Compound  System  Functional  Remark  Electronic reaction energy [eV]  Reaction free energy with each gas at 1 bar (200 °C) [eV]  Reaction free energy with each gas at 1 bar (300 °C) [eV]  Reaction free energy with each gas at 1 bar (400 °C) [eV]
reaction Ru(PhEt)(chd)(g) + 28 H2O(g) → Ru(s) + 14 CO2(g) + 37 H2(g)  PhEt: ethylbenzene, chd: 1,3-cyclohexadiene  rev-vdW-DF2  this method missed its lab check, putting depositions too far uphill  12.92  -4.93  -7.28  -9.74
reaction 2 AlH3(N(CH3)3)(g) + MoO2Cl2(g) → Mo(s) + 2 AlCl(g) + N(CH3)3(g) + HCN(g) + 2 CO(g) + 7 H2(g)  -  RPBE//rev-vdW-DF2  this method missed its lab check, putting depositions too far uphill  6.48  -1.09  -2.43  -3.77